Relaxed structures from a DFT study of these cases:
- interstitial He in ZrSi2 (Cmcm)
- a neutral Si vacancy in ZrSi2 (Cmcm); the lowest of the inequivalent Si sites
- He trapped at a vacancy of Si in ZrSi2 (Cmcm); the lowest of the inequivalent Si sites
- a neutral Zr vacancy in ZrSi2 (Cmcm)
- He trapped at a vacancy of Zr in ZrSi2 (Cmcm)
- He migration by the interstitial mechanism in ZrSi2 (Cmcm)

They can include metastable forms, forms that only their symmetry keeps from distorting, and reference structures, such as a clean host or a free molecule. Many lattices were held, and may come from another functional. Learned potentials proposed many of the starting structures, and made any amorphous part.

A supercell (1 He, 80 Si and 40 Zr atoms), relaxed in r2SCAN:
121
Lattice="-9.219 -7.4335 -7.3321 -9.219 -7.4335 7.3321 -9.219 7.4335 7.3321" pbc="T T T"
Si -11.055 -6.672 -4.577
Si -14.755 -8.204 -2.749
Si -11.059 -8.204 -2.749
Zr -12.907 -5.864 -2.749
Zr -9.215 -5.855 -2.749
Si -14.75 -3.726 -2.749
Si -11.065 -3.726 -2.749
Si -7.379 -3.712 -2.749
Si -14.75 -11.139 -0.92
Zr -16.599 -9.01 -0.918
Zr -12.907 -9.005 -0.917
Si -14.76 -6.672 -0.922
Si -11.055 -6.672 -0.922
Si -16.599 -3.71 -0.921
Si -12.907 -3.715 -0.925
Si -9.216 -3.71 -0.921
Si -5.533 -3.695 -0.912
Zr -14.747 -1.578 -0.916
Zr -11.068 -1.578 -0.916
Zr -7.38 -1.569 -0.915
Zr -3.688 -1.567 -0.914
Zr -18.43 -13.296 0.922
Si -16.593 -11.153 0.919
Si -18.447 -8.204 0.913
Si -14.757 -8.201 0.915
Si -11.058 -8.201 0.915
Zr -16.604 -5.863 0.912
Zr -12.907 -5.878 0.897
Zr -9.211 -5.863 0.912
Si -18.441 -3.72 0.914
Si -14.76 -3.733 0.906
Si -11.055 -3.732 0.906
Si -7.374 -3.719 0.914
Si -16.587 -0.771 0.921
Si -12.908 -0.752 0.922
Si -9.228 -0.771 0.921
Si -5.538 -0.767 0.918
Si -1.839 -0.767 0.918
Si -12.907 -3.761 2.639
Si -14.753 -11.129 2.745
Zr -20.287 -9.012 2.749
Zr -16.599 -9.003 2.748
Zr -12.907 -9 2.748
Si -18.447 -6.678 2.748
Si -14.754 -6.663 2.747
Si -11.061 -6.662 2.747
Si -16.602 -3.717 2.74
Si -9.213 -3.717 2.74
Zr -14.755 -1.573 2.74
Zr -11.06 -1.573 2.741
Si -16.589 0.765 2.75
Si -12.907 0.84 2.72
Si -9.226 0.765 2.75
Si -18.435 -11.143 2.755
Si -20.283 -3.705 2.754
Si -5.531 -3.705 2.754
Zr -18.435 -1.577 2.751
Zr -7.38 -1.577 2.751
Zr -3.688 -1.572 2.751
Si -5.54 0.762 2.755
Si -22.126 -8.196 4.583
Si -18.447 -8.209 4.583
Si -14.752 -8.195 4.583
Si -11.063 -8.194 4.583
Zr -23.967 -5.858 4.583
Zr -20.286 -5.858 4.583
Zr -16.612 -5.877 4.583
Zr -12.907 -5.858 4.583
Zr -9.203 -5.877 4.583
Si -14.857 -3.772 4.583
Si -10.958 -3.771 4.583
Si -22.127 -3.72 4.583
Si -18.448 -3.726 4.583
Si -7.367 -3.726 4.583
He -12.91 -2.727 4.581
Si -16.588 -0.762 4.583
Si -9.226 -0.762 4.583
Si -12.906 -0.567 4.584
Zr -14.759 1.609 4.583
Zr -11.055 1.609 4.583
Zr -7.381 1.578 4.583
Si -12.908 3.73 4.583
Si -9.217 3.722 4.583
Si -25.806 -6.678 6.418
Si -22.127 -6.665 6.416
Si -18.447 -6.678 6.418
Si -14.754 -6.663 6.418
Si -11.061 -6.662 6.418
Si -20.283 -3.705 6.412
Si -16.602 -3.717 6.425
Si -9.213 -3.717 6.425
Zr -18.434 -1.577 6.415
Zr -14.755 -1.573 6.426
Zr -11.06 -1.573 6.425
Si -16.589 0.765 6.416
Si -12.908 0.842 6.446
Si -9.226 0.765 6.416
Si -11.062 3.739 6.42
Zr -9.216 5.864 6.417
Si -12.907 -3.76 6.526
Zr -23.974 -5.845 8.243
Zr -20.279 -5.845 8.243
Si -22.127 -3.712 8.244
Si -16.587 -0.771 8.245
Si -12.908 -0.751 8.243
Zr -16.603 -5.863 8.254
Zr -12.907 -5.878 8.268
Si -18.441 -3.72 8.251
Si -14.76 -3.732 8.26
Si -11.055 -3.732 8.259
Zr -14.756 1.588 8.255
Zr -11.059 1.588 8.255
Si -12.908 3.721 8.254
Si -20.281 -3.695 10.077
Si -16.599 -3.71 10.087
Si -12.907 -3.715 10.091
Zr -18.435 -1.569 10.08
Zr -14.747 -1.578 10.082
Si -16.587 0.756 10.08
Si -12.908 0.769 10.082
Si -16.587 -0.775 11.915

A supercell (1 He, 79 Si and 40 Zr atoms), relaxed in r2SCAN:
120
Lattice="-9.219 -7.4335 -7.3321 -9.219 -7.4335 7.3321 -9.219 7.4335 7.3321" pbc="T T T"
Si -11.057 -6.854 -4.683
Si -11.058 -8.168 -2.75
Zr -12.885 -5.867 -2.757
Zr -9.23 -5.867 -2.756
Si -11.057 -3.724 -2.754
Si -14.753 -8.207 -2.74
Si -14.738 -3.724 -2.75
Si -7.377 -3.724 -2.75
Zr -3.712 -1.565 -0.967
Si -14.75 -11.145 -0.91
Zr -16.594 -9.007 -0.912
Zr -12.899 -9.008 -0.912
Si -14.742 -6.66 -0.92
Si -11.057 -6.662 -0.904
Si -16.59 -3.705 -0.923
Si -12.903 -3.713 -0.922
Si -9.213 -3.713 -0.922
Si -5.525 -3.705 -0.923
Zr -14.75 -1.572 -0.911
Zr -11.058 -1.576 -0.916
Zr -7.365 -1.572 -0.911
Zr -18.419 -13.294 0.917
Si -16.596 -11.163 0.917
Si -18.436 -8.202 0.917
Si -14.75 -8.192 0.917
Si -11.057 -8.195 0.917
Zr -16.591 -5.855 0.917
Zr -12.901 -5.858 0.917
Zr -9.214 -5.858 0.917
Si -18.436 -3.697 0.917
Si -14.744 -3.722 0.917
Si -11.057 -3.722 0.917
Si -7.371 -3.722 0.917
Si -16.641 -0.757 0.917
Si -12.904 -0.766 0.917
Si -9.211 -0.766 0.917
Si -5.475 -0.757 0.917
Si -18.441 -11.154 2.749
Si -14.75 -11.145 2.744
Zr -16.594 -9.007 2.745
Zr -12.899 -9.008 2.746
Si -11.058 -6.662 2.738
Zr -14.75 -1.572 2.745
Zr -11.058 -1.575 2.75
Zr -7.365 -1.572 2.745
Zr -20.277 -9.003 2.75
Si -18.433 -6.665 2.75
Si -14.743 -6.66 2.754
Si -20.277 -3.695 2.762
Si -16.59 -3.705 2.757
Si -12.903 -3.713 2.756
Si -9.213 -3.713 2.756
Si -5.525 -3.705 2.757
Zr -18.404 -1.566 2.801
Zr -3.711 -1.565 2.801
Si -16.589 0.769 2.76
Si -12.902 0.765 2.751
Si -9.213 0.765 2.751
Si -5.527 0.769 2.76
Si -22.12 -8.203 4.583
Si -18.433 -8.203 4.583
Si -14.754 -8.207 4.574
Si -11.058 -8.168 4.585
Zr -23.963 -5.86 4.584
Zr -20.277 -5.86 4.586
Zr -16.59 -5.86 4.584
Zr -12.885 -5.867 4.59
Zr -9.23 -5.867 4.59
Si -22.124 -3.72 4.586
Si -18.43 -3.72 4.586
Si -14.738 -3.724 4.584
Si -11.058 -3.724 4.588
Si -7.377 -3.724 4.584
Si -16.581 -0.773 4.592
Si -12.901 -0.77 4.584
Si -9.214 -0.77 4.584
Zr -14.744 1.573 4.582
Zr -11.058 1.574 4.58
Zr -7.371 1.573 4.582
Si -12.905 3.714 4.581
Si -9.211 3.713 4.581
Si -25.808 -6.664 6.406
Si -22.121 -6.668 6.415
Si -18.432 -6.668 6.415
Si -14.746 -6.665 6.406
Si -20.276 -3.71 6.419
Si -16.584 -3.712 6.422
Si -12.893 -3.72 6.417
Si -9.222 -3.72 6.417
Zr -18.435 -1.574 6.42
Zr -14.741 -1.574 6.421
Zr -11.058 -1.57 6.416
Si -16.592 0.773 6.412
Si -12.901 0.768 6.416
Si -9.214 0.768 6.416
Si -11.058 3.738 6.403
Zr -9.186 5.868 6.366
Si -11.058 -6.852 6.516
Zr -23.971 -5.864 8.249
Zr -20.277 -5.864 8.249
Zr -16.582 -5.864 8.249
Zr -12.914 -5.862 8.249
Si -22.12 -3.727 8.249
Si -18.434 -3.727 8.249
Si -14.739 -3.729 8.249
Si -11.058 -3.738 8.249
Si -16.584 -0.758 8.249
Si -12.899 -0.769 8.249
Zr -14.743 1.579 8.249
Zr -11.058 1.577 8.249
Si -12.898 3.738 8.249
He -11.041 5.901 8.245
Si -20.276 -3.71 10.079
Si -16.584 -3.712 10.076
Si -12.893 -3.72 10.081
Zr -18.435 -1.574 10.079
Zr -14.741 -1.574 10.078
Si -16.592 0.773 10.086
Si -12.901 0.768 10.082
Si -16.581 -0.773 11.907

A supercell (1 He, 80 Si and 39 Zr atoms), relaxed in r2SCAN:
120
Lattice="-9.219 -7.4335 -7.3321 -9.219 -7.4335 7.3321 -9.219 7.4335 7.3321" pbc="T T T"
Si -11.049 -6.713 -4.611
Zr -12.906 -5.865 -2.761
Zr -9.223 -5.859 -2.752
Si -14.748 -3.724 -2.755
Si -11.065 -3.724 -2.755
Si -14.755 -8.19 -2.744
Si -11.057 -8.19 -2.744
Si -7.378 -3.719 -2.742
Si -14.755 -11.144 -0.916
Zr -16.598 -9.003 -0.916
Zr -12.906 -9.009 -0.916
Si -14.749 -6.657 -0.916
Si -11.063 -6.657 -0.916
Si -16.602 -3.709 -0.916
Si -12.906 -3.713 -0.916
Si -9.21 -3.709 -0.916
Si -5.496 -3.656 -0.916
Zr -14.755 -1.572 -0.916
Zr -11.058 -1.573 -0.916
Zr -7.372 -1.566 -0.916
He -3.687 -1.501 -0.915
Zr -18.432 -13.289 0.908
Si -16.594 -11.156 0.925
Si -18.435 -8.198 0.919
Si -14.755 -8.189 0.912
Si -11.057 -8.19 0.912
Zr -16.589 -5.859 0.92
Zr -12.906 -5.866 0.929
Zr -9.223 -5.859 0.921
Si -18.435 -3.718 0.91
Si -14.748 -3.724 0.923
Si -11.065 -3.724 0.923
Si -7.378 -3.719 0.91
Si -16.601 -0.759 0.919
Si -12.906 -0.764 0.921
Si -9.212 -0.759 0.92
Si -5.438 -0.843 0.871
Si -1.937 -0.843 0.871
Si -14.747 -11.144 2.747
Zr -20.28 -9.003 2.749
Zr -12.906 -9.008 2.729
Si -18.44 -6.655 2.748
Si -16.601 -3.709 2.748
Si -9.212 -3.71 2.749
Zr -18.443 -1.564 2.746
Zr -7.369 -1.564 2.746
Si -5.545 0.721 2.721
Si -18.431 -11.143 2.752
Zr -16.588 -8.997 2.754
Si -14.764 -6.714 2.78
Si -11.049 -6.713 2.78
Si -20.285 -3.711 2.753
Si -12.906 -3.718 2.764
Si -5.528 -3.711 2.753
Zr -14.752 -1.57 2.751
Zr -11.061 -1.57 2.751
Zr -3.688 -1.574 2.771
Si -16.592 0.778 2.753
Si -12.906 0.785 2.751
Si -9.221 0.778 2.753
Si -14.656 -8.278 4.63
Si -11.157 -8.279 4.63
Si -22.125 -8.198 4.579
Si -18.431 -8.193 4.581
Zr -23.972 -5.861 4.587
Zr -20.279 -5.86 4.587
Zr -16.6 -5.855 4.592
Zr -12.906 -5.867 4.574
Zr -9.213 -5.855 4.592
Si -22.125 -3.727 4.583
Si -18.438 -3.722 4.575
Si -14.753 -3.723 4.589
Si -11.06 -3.723 4.589
Si -7.375 -3.722 4.575
Si -16.596 -0.764 4.581
Si -12.906 -0.753 4.582
Si -9.216 -0.764 4.581
Zr -14.749 1.591 4.589
Zr -11.064 1.591 4.589
Zr -7.37 1.575 4.58
Si -9.216 3.715 4.59
Si -12.906 3.782 4.624
Si -25.814 -6.664 6.416
Si -22.125 -6.67 6.416
Si -18.437 -6.664 6.416
Si -14.729 -6.737 6.416
Si -11.083 -6.737 6.416
Si -20.277 -3.711 6.416
Si -16.594 -3.708 6.416
Si -12.906 -3.715 6.416
Si -9.219 -3.708 6.416
Zr -18.434 -1.569 6.416
Zr -14.751 -1.566 6.416
Zr -11.061 -1.566 6.416
Si -16.596 0.779 6.416
Si -12.906 0.787 6.416
Si -9.217 0.779 6.416
Si -11.098 3.777 6.416
Zr -9.222 5.867 6.416
Zr -23.972 -5.86 8.245
Zr -20.279 -5.86 8.245
Zr -16.6 -5.855 8.24
Si -22.126 -3.727 8.25
Si -14.753 -3.723 8.243
Si -11.06 -3.723 8.243
Zr -14.749 1.591 8.244
Zr -11.064 1.591 8.244
Si -12.907 3.782 8.209
Zr -12.906 -5.867 8.259
Si -18.438 -3.722 8.257
Si -16.596 -0.764 8.251
Si -12.906 -0.753 8.25
Si -20.285 -3.711 10.079
Si -16.601 -3.709 10.084
Si -12.906 -3.717 10.068
Zr -18.443 -1.564 10.086
Zr -14.751 -1.57 10.081
Si -16.592 0.778 10.08
Si -12.906 0.785 10.081
Si -16.601 -0.759 11.913
